Calculated properties

| crystal | space group | case | theory | remark | result | experiment |
|---|---|---|---|---|---|---|
| distorted-rutile NbO₂ | #88 | shear strain of +2.4% between the [001] and [110] directions | MACE-MPA-0 (machine-learned potential) | - | frequency of the lowest Γ-point optical mode (negative values denote imaginary frequencies) 67.87 cm^-1 | - |
| Cl₂HgO₂Pb₂ | #12 | (010) in-plane biaxial strain of +2.4% | LDA | - | average volume per atom 21.0 Å³ per atom | - |
| Co₂Si₂Zr | #139 | (100) in-plane biaxial strain of -1.5% | HSEsol | - | density of states within about 0.2 eV of the Fermi energy 0.288 states/eV per atom | - |
| Si₇Sn | #121 | - | CHGNet 0.3.0 (machine-learned potential) | without LO-TO splitting | highest phonon wavenumber at q = 0 (without LO–TO splitting) 383 cm^-1 | - |
| C40 Si₂V | #180 | (112̄0) in-plane biaxial strain of +1% | r²SCAN | - | cell length a 4.564 Å; unit-cell parameter c 6.385 Å; density ρ 4.663 g/cc; nearest-neighbor distance averaged over all atoms 2.491 Å; min. V–1NN distance 2.509 Å; maximum distance from V to its first-shell neighbors 2.681 Å | unstrained Si2V (hexagonal, P6222): a = 4.6, c = 6.4 Å, density = 4.7 g/cm³ |
| HgS₄SnZn₂ | #121 | - | DSH | - | theoretical smallest valence-to-conduction band gap at the same k-point 2.357 eV | - |
| In₄Sb | #164 | - | TM | - | theoretical band gap 0.00 eV | - |
| NiO₆PtSr₂ | #164 | - | HSE06 | - | theoretical smallest valence-to-conduction band gap at the same k-point 2.457 eV | - |
| Pb4N2HCl | R-3m | - | MGGAC | - | density of states within about 0.2 eV of the Fermi energy 0.147 states/eV per atom | - |
| AuV₈ | #139 | +2% strain along [001], no Poisson relaxation | r²SCAN | - | density of states within about 0.2 eV of the Fermi energy 0.976 states/eV per atom; longitudinal stress in uniaxial tension (+) or compression (−) 5.413 GPa | - |
| AgBa₄MgSn₄ | #8 | shear strain of +6.75% between the [100] and [010] directions | r²SCAN | - | density of states within about 0.2 eV of the Fermi energy 0.403 states/eV per atom; strain energy E_s 10.39 meV/atom; shear stress σ_s 1.403 GPa | - |
| hexagonal diamond Si | #194 | - | mBJ | - | electron effective mass 0.30 m0 | Si (phase not stated): electron mass = 0.19 m_e (lowest value of the anisotropic mass) |
| AuBiCa | #129 | - | OFR2 | - | density of states within about 0.2 eV of the Fermi energy 0.232 states/eV per atom | - |
| BaH₅RhSr | #44 | uniaxial [100] strain of -2.4% | SevenNet-l3i5 (machine-learned potential) | - | strain energy E_s 1.211 meV/atom; longitudinal stress in uniaxial tension (+) or compression (−) -1.055 GPa | - |
| AgAuZn₂ | #123 | - | RPA@r2SCAN | doubtful: it includes the strain energy of another functional's geometry | formation enthalpy -0.17 eV/atom | - |
| Bi3S4 | R-3m | - | rVV10 | - | average volume per atom 27.1 Å³ per atom | - |